DFT results

At the LDA level, 4-layer MoSe₂ with mixed 3R/2H stacking (AbA BcB CbC AcA) (sites labeled bottom to top, uppercase for anions and lowercase for cations) (remark: not checked against measurements) shows an in-plane lattice constant held at the single-layer value of 3.244 Å, a dipole potential step (upper vacuum relative to lower vacuum) of 0.0 mV and a 2D electric polarization along the upward surface normal of 0.000 pC/m.

At the LDA level, a 5-layer stack of BN in Ab Bc Ab Ba Cb stacking (sites lettered from the bottom, anions in capitals) (remark: not checked against measurements) shows an in-plane lattice constant held at the single-layer value of 2.489 Å, a dipole potential step (upper vacuum relative to lower vacuum) of -150.2 mV and a 2D electric polarization along the upward surface normal of -1.330 pC/m.

According to r²SCAN+rVV10, a MoSe₂(bottom)/MoSe₂(middle)/WSe₂(top) trilayer in AbA BaB AcA registry (stacking sequence read from the bottom up, capital letters denote anions, lattice-matched by strain) (remark: not checked against measurements) has a lattice parameter of 3.303 Å, a biaxial strain in the MoSe₂ layer of 0.01 %, a biaxial strain in the WSe₂ layer of -0.02 %, an interlayer E_bind (per interface) of 21.78 meV/Å², a dipole potential step (upper vacuum relative to lower vacuum) of -12.7 mV and a 2D electric polarization along the upward surface normal of -0.112 pC/m.

According to r²SCAN+rVV10, a 5-layer stack of MoS2 in AbA BcB CaC AcA BaB stacking (sites labeled bottom to top, uppercase for anions and lowercase for cations) has an in-plane lattice constant held at the single-layer value of 3.171 Å.

According to optB86b-vdW, a 5-layer stack of WSe2 in AbA BcB AbA BcB CbC stacking (sites labeled bottom to top, uppercase for anions and lowercase for cations) (remark: not checked against measurements) has an in-plane lattice constant held at the single-layer value of 3.297 Å, an interlayer E_bind (per interface) of 24.98 meV/Å², a dipole potential step (upper vacuum relative to lower vacuum) of -50.8 mV and a 2D electric polarization along the upward surface normal of -0.450 pC/m.

At the optB86b-vdW level, an α-In₂Se₃/α-In₂Se₃ bilayer (top layer fourfold side up, bottom layer fourfold side down) undergoing interlayer translation from AbBcA BaCcB to AbBcA CbAaC (-1% in-plane biaxial strain, sites labeled bottom to top, uppercase for anions and lowercase for cations) (remark: not checked against measurements; a layer's own planes slip at some shifts, so it may keep its form only by symmetry) shows a lattice constant (fixed at the monolayer value under this strain) of 4.007 Å, a change in the electrostatic potential offset (upper vacuum plateau minus lower) of -58.7 mV and a 2D ferroelectric polarization (half the magnitude of the out-of-plane dipole change per area on switching) of 0.260 pC/m.

According to PBEsol, Ga₂Se₃ (monolayer, structure type α-In₂Se₃) (relaxed from a polar start, fourfold metal below and sixfold above) (remark: not checked against measurements) has a lattice parameter of 3.771 Å, a thickness d (outermost atomic plane to outermost atomic plane) of 6.30 Å, a height of the middle anion above the metals' mean of 0.378 Å, a 2D electric polarization along the upward surface normal of -10.42 pC/m and an electric potential of the vacuum above relative to the vacuum below of -1.177 V.